DFT results

stack of two identically oriented BN monolayers gliding from the Ab Bc to the Ab Ca arrangement, stacking order: bottom → top, anions: uppercase / DFT (LDA) (remark: the same calculation in r2SCAN+rVV10 missed its lab check) / domain wall width w_shear (FK model) 6.52 nm